DFT results

We ran RPA+ on HSE06's orbitals on zirconium hopping between interstitial positions in monoclinic HfO₂ (+2 charge state) (remark: this method missed its lab check) and found that its migration barrier (along [1 0 1]) is 2.56 eV.
We ran DFT-HSE06 on Li migration by the interstitial mechanism in Si (diamond-cubic, charge +1) and found that its migration barrier (in all three dimensions) is 0.64 eV.
When sulfur hopping between interstitial positions in hexagonal BN (neutral) is calculated with RPA+ on HSE06's orbitals (remark: this method missed its lab check), the migration barrier (within the (0 0 1) plane) is 0.12 eV.
When indium hopping between interstitial positions in wurtzite BeO (+1 charge state) is calculated with DFT-r2SCAN, the migration barrier (in all three dimensions) is 2.33 eV.